Compound, Symmetry, Case, Theory, Result
RhPtNiGa, F-43m, "+2.25% biaxial strain in the (110) plane, other dimensions held", DFT (LDA), "electronic DOS in a window of about ±0.2 eV centered on the Fermi energy 1.238 states/eV per atom; Fermi-surface average of v_F 1.816 10⁵ m/s; spin polarization ratio near the Fermi energy -54.50 %; maximum site-projected spin moment 0.520 μ_B; E_MCA (positive: easy axis, negative: easy plane) 0.005 meV/atom; E_MCA/V (easy axis positive) 0.062 MJ/m³"
tetragonal PtPd2V3, P4/mmm, -, DFT (r2SCAN), electronic DOS in a window of about ±0.2 eV centered on the Fermi energy 0.793 states/eV per atom